Task: estimate the WC result for AsGa2In3Sb4 [R3m, No. 160].
Answer: D(E) averaged from about 0.2 eV below to about 0.2 eV above E_F 0.041 states/eV per atom

Q: What does r2SCAN give for Ag4AlSc5 [P4/mmm, No. 123] (under biaxial strain of +0.75% in the (100) plane)?
A: The D(E) averaged from about 0.2 eV below to about 0.2 eV above E_F is 0.651 states/eV per atom, the E_strained − E_unstrained is 0.474 meV per atom and the average of the two in-plane principal stresses (tension taken as positive) is 0.610 GPa.

Task: estimate the r2SCAN+rVV10 result for CoLa6Sn2 [P-62m, No. 189] (under biaxial strain of -0.75% in the (0001) plane).
Answer: D(E) averaged from about 0.2 eV below to about 0.2 eV above E_F 1.240 states/eV per atom, E_strained − E_unstrained 0.917 meV per atom and average of the two in-plane principal stresses (tension taken as positive) -0.609 GPa

Task: estimate the PBEsol result for CoPt2Cu3 [Pmmm] (+1.5% biaxial strain in the (001) plane).
Answer: D(E) averaged from about 0.2 eV below to about 0.2 eV above E_F 0.735 states/eV per atom, spin polarisation of the electronic states near the Fermi level -48.23 %, largest atomic spin magnetic moment 1.873 Bohr magnetons, magnetocrystalline anisotropy energy density (positive for an easy axis) 0.503 MJ/m³, m_L (most magnetic element) 0.023 Bohr magnetons and E_strained − E_unstrained 5.854 meV per atom